At the DFT-PBEsol level, the fcc Rh Σ3(111)[1-10] symmetric tilt GB (coherent twin) with Si solute (1.33 solute atoms per nm²) (remark: the same calculation in r2SCAN missed its lab check) shows an energy change on moving the solute from its most stable bulk Rh site to the most stable segregation site (negative if bound) of -0.07 eV.